Computed values

1. Nd2CoPtO6 in P21/c: r2SCAN+U bulk modulus 180 GPa
2. CaBiTaO5 in Pbca: r2SCAN bulk modulus 74 GPa